Calculated properties

Crystal, Symmetry, Functional, B_0 [GPa]
CsAlSe2 (cesium aluminum selenide), Fd-3m, MACE-MPA-0 (machine-learned potential), 28